Computed values

gaseous AsO(OH) (name: hydroxooxoarsenic) was studied in ωB97X-D3(BJ), where its shortest distance from the central arsenic atom to a ligand oxygen atom equals 1.608 Å, its maximum As–O distance (central atom to ligand) equals 1.763 Å and its oxygen–arsenic–oxygen angle equals 105 °.